According to r2SCAN on HSE06 geometries, P replacing N paired with Mn replacing Ga (PN–MnGa) in wurtzite gallium mononitride (charge 0, spin 2, about C3v symmetry, nucleus: Ga with 3 N at 1.93 to 1.94 Å and 1 P at 2.24 Å, 3.74 Å from the atom with the most spin, mean of 3 alike) (remark: the isotropic part lacks core polarization; in a test radical the isotropic part was over 25% off the all-electron value) has an isotropic ⁶⁹Ga hyperfine coupling a of 15.4 MHz and an axial ⁶⁹Ga hyperfine coupling b (A∥ = a + 2b) of 1.45 MHz.
According to DD-PBE0 on HSE06 geometries, In on Ga's site next to Mg on Ga's site in β-Ga2O3 (C2/m) (charge +1, spin 1, on the Ga site with 6 O at a mean 2.00 Å and the Ga site with 6 O at a mean 2.00 Å, about C1 symmetry, nucleus: Ga with 4 O at 1.81 to 1.91 Å, 3.65 Å from the atom with the most spin) (remark: the isotropic part lacks core polarization) has an isotropic ⁶⁹Ga hyperfine coupling a of -39.5 MHz and an axial ⁶⁹Ga hyperfine coupling b (A∥ = a + 2b) of 1.11 MHz.
At the r2SCAN on HSE06 geometries level, W in an interstitial position (W_i) in zinc-blende gallium monoarsenide (#216) (charge +2, spin 1, about C3v symmetry, nucleus: Ga with 4 As at 2.38 to 2.53 Å and 1 W at 2.69 Å, 2.69 Å from the atom with the most spin, mean of 3 alike) (remark: the isotropic part lacks core polarization; in a test radical the isotropic part was over 25% off the all-electron value) shows an isotropic ⁶⁹Ga hyperfine coupling a of -55.3 MHz and an axial ⁶⁹Ga hyperfine coupling b (A∥ = a + 2b) of -1.25 MHz.
At the HSE06 level, a vacancy on the O sublattice (VO) in InGaZnO4 (indium gallium zinc oxide) (#10) (Ga and Zn ordered in rows, charge +1, spin 1/2, on the O site with 3 In and 1 Zn at a mean 2.12 Å, about Cs symmetry, nucleus: Ga with 5 O at 1.86 to 2.13 Å, 3.59 Å from the atom with the most spin, mean of 2 alike) (remark: this charge is never the stable one; the isotropic part lacks core polarization) shows an isotropic ⁶⁹Ga hyperfine coupling a of 50.3 MHz and an axial ⁶⁹Ga hyperfine coupling b (A∥ = a + 2b) of 1.39 MHz.
At the PBEsol on HSE06 geometries level, a vacancy of Ga next to interstitial H in zinc-blende GaP (F-43m) (charge -1, spin 1/2, about Cs symmetry, nucleus: Ga with 4 P at 2.34 to 2.39 Å, 5.83 Å from the atom with the most spin, mean of 2 alike) (remark: the isotropic part lacks core polarization) shows an isotropic ⁶⁹Ga hyperfine coupling a of 29.2 MHz and an axial ⁶⁹Ga hyperfine coupling b (A∥ = a + 2b) of 4.75 MHz.